When trigonal Cd1 Mg1 O3 Zn1 [P3m1] (-0.75% uniaxial strain along [1-100]) is calculated with CHGNet 0.3.0 (machine-learned potential), the energy difference ΔE with respect to the unstrained lattice is 0.029 meV per atom and the uniaxial stress (tension positive) is -0.529 GPa.